Computed values

* Y2S3 (Pnma), (100) surface, ending in S over Y and S, from the bulk band edges: hybrid DFT (HSE06) ionization potential 6.1 eV
* orthorhombic Ba2YInSe5 (010) surface (Cmc21, orthorhombic), Se-terminated, with InSe beneath, from the bulk band edges: r2SCAN+rVV10 ionization potential 6.0 eV
* hexagonal Gd3CdAlS7 (10-10) surface (P63, hexagonal), terminated by a half-occupied layer of Cd, with S beneath, from the bulk band edges: hybrid DFT (HSE06) ionization potential 5.8 eV
* monoclinic C2H10AlB5N2O10 (010) surface (Pc, monoclinic), terminated by H (out of OH), with O (out of OH) and H beneath, from the bulk band edges: r2SCAN+rVV10 ionization potential 7.5 eV
* trigonal ZrP2O6F2 (0001) surface (P-3m1, trigonal), F-terminated, with P beneath, from the bulk band edges: r2SCAN+rVV10 ionization potential 8.3 eV
* barite (BaSO4), (001) surface, O-terminated, with O and Ba beneath, from the bulk band edges: hybrid DFT (HSE06) ionization potential 8.1 eV
* monoclinic VS3 (102) surface (P21/m, monoclinic), terminated by a half-occupied layer of S, with S, V, S, S, a half-occupied layer of S and S beneath, from the bulk band edges: hybrid DFT (HSE06) ionization potential 5.6 eV
* cubic GeSi7 (100) surface (P-43m, cubic), GeSi-terminated, with 2 Si beneath, from the bulk band edges: hybrid DFT (HSE06) ionization potential 5.1 eV
* cubic NiGaCr4Se8 (100) surface (F-43m, cubic), terminated by a half-occupied layer of Ni, with Cr2Se4 beneath, from the bulk band edges: hybrid DFT (HSE06) ionization potential 5.7 eV
* tetragonal BaZrN2 (001) surface (P4/nmm, tetragonal), Ba-terminated, with N beneath, from the bulk band edges: hybrid DFT (HSE06) ionization potential 2.5 eV
* tetragonal Cu2CdGeSe4 (001) surface, terminated by a half-occupied layer of Cu, with 2 Se beneath, from the bulk band edges: hybrid DFT (HSE06) ionization potential 5.3 eV
* Zn2TeS (Cm), (010) surface, ending in Zn2TeS over Zn2TeS, from the bulk band edges: hybrid DFT (HSE06) ionization potential 5.7 eV